Calculated properties

Compound & System & Functional & Remark & Bond length F-Ta [Å] & Bond length F-Mo (to the surface) [Å] & Height above the adsorbate-free surface's top heavy atom [Å] \\
\hline
adsorbate-free Mo (110) facet & F atom (bonded to Ta, and to 2 Mo of the surface) of intact adsorbed TaF5, coverage 0.89 per nm² & r²SCAN+rVV10 & partly dissociated, with a bond stretched by over 18% & 2.26 & 2.24 & 1.8 \\